Computed values

Crystal  Case  Method  Remark  Infrared intensity (per cell, field normal to the surface) [km/mol]
α-cristobalite SiO2(101) with 4.9 single silanols per nm²  band of the Si-O stretch of OH bonded to Si and Sn (one mode per cell) at the reacting site after the step Sn-O-H* + HfCl4 → Sn-O-HfCl3* + HCl (earlier: SnCl4 binds at O-H and loses Cl as HCl, then H2O replaces the grafted group's Cl with OH, releasing HCl (three times)), 1.6 nm² cell  rev-vdW-DF2  not checked against measurements; the product may have lower forms; less sure, as it couples to atoms that were held  14